{"compound": "Mg_3 cluster on the clean GaN(10-10) surface", "system": "most stable three-dimensional or standing geometry", "method": "r2SCAN+rVV10", "shortest Mg-Mg distance within the cluster [Å]": 2.83, "shortest distance to a surface N atom [Å]": 1.97, "net Bader charge on the cluster [e]": 2.46, "net Hirshfeld spin moment on the cluster [μB]": 0.0, "adhesion energy against the free cluster frozen in this shape (positive if bound) [eV]": 4.98}
{"compound": "supported Mg_3 cluster on 1L PtSe2 (1T polytype)", "system": "most stable three-dimensional or standing geometry", "method": "r2SCAN+rVV10", "shortest Mg-Mg distance within the cluster [Å]": 2.91, "shortest distance to a surface Se atom [Å]": 2.64, "net Hirshfeld spin moment on the cluster [μB]": 0.0, "adhesion energy against the free cluster frozen in this shape (positive if bound) [eV]": 2.91}